Calculated properties

Task: estimate the r2SCAN result for tetragonal Cu3Al (I4/mmm).
Answer: imaginary dielectric function ε2 (interband only) at 3 eV 13 and imaginary dielectric function ε2 (interband only) at 5 eV 7.0

Q: What does r2SCAN shifted to the HSE06 gap + spin-orbit coupling give for YbH2 (Pnma)?
A: The real part of the refractive index for E ∥ a at 589 nm is 4.51, the refractive index nb at 589 nm is 4.28 and the real part of the refractive index for E ∥ c at 589 nm is 4.65.

Task: estimate the r2SCAN+rVV10 result for monoclinic Ta2NbTe6 (C2/m).
Answer: density of states at the Fermi energy 0.36 per eV per atom

Task: estimate the r2SCAN+U+rVV10 result for monoclinic ZnMnCl4 (P2/m).
Answer: average electron effective mass 0.66 m₀

Task: estimate the HSE06 result for triclinic Cr3V(PO4)6 (P1).
Answer: computed Eg 1.3 eV

Q: What does r2SCAN+U give for monoclinic Cs2Ac2PuO6 (C2/m)?
A: The magnetization is 0.18 T.

Task: estimate the r2SCAN+rVV10 result for orthorhombic YSb2 (Cmce).
Answer: unscreened plasma energy of the conduction electrons 4.06 eV, minimum unscreened plasma energy over polarizations 1.34 eV, energy of the lowest-lying plasmon 15.30 eV, solar absorptivity of the opaque material 45 %, luminous transmittance of a 10 nm thick film 34 % and width of the hyperbolic frequency range 0.49 eV

Task: estimate the r2SCAN+U result for triclinic Sr2ZrVO6 (P-1).
Answer: zz component of the Sr electric-field-gradient tensor in its principal axis system -3.21 ×10²¹ V/m², asymmetry parameter of the electric field gradient at Sr 0.56, Sr quadrupolar coupling magnitude 23.7 MHz, highest pure quadrupole resonance frequency of strontium 3.84 MHz, zz component of the Zr electric-field-gradient tensor in its principal axis system 3.96 ×10²¹ V/m² and asymmetry parameter of the electric field gradient at Zr 0.25

Task: estimate the r2SCAN result for TiNbB4 (I-4m2).
Answer: minimum B–B interatomic distance 1.74 Å, Ti–B nearest-neighbor distance 2.36 Å and Nb–B nearest-neighbor distance 2.39 Å

Q: What does r2SCAN give for monoclinic Rb2Pu3RuO12 (P2)?
A: The E_hull is 98 meV/atom, the cohesive energy is 5.17 eV/atom, the density ρ is 6.29 g/cm3 and the DFT+SOC formation energy is -2.379 eV/atom.

Task: estimate the HSE06 result for SnO2 (Pnma).
Answer: computed direct band gap 3.21 eV, computed SOC-corrected band gap 3.21 eV and computed direct band gap with SOC 3.22 eV
Experiment gives SnO2 (P42/mnm) a band gap of 3.6 eV (n-type). Experiment gives SnO2 (phase not stated) a band gap of 3.5 eV (before swift heavy ion irradiation).

Q: What does r2SCAN give for hexagonal Sc6AlSn2 (P-62m)?
A: The zz component of the Al electric-field-gradient tensor in its principal axis system is -1.79 ×10²¹ V/m², the asymmetry parameter of the electric field gradient at Al is 0.00, the Al quadrupolar coupling magnitude is 6.35 MHz, the highest pure quadrupole resonance frequency of aluminum is 1.90 MHz, the zz component of the Sn electric-field-gradient tensor in its principal axis system is 7.23 ×10²¹ V/m² and the asymmetry parameter of the electric field gradient at Sn is 0.00.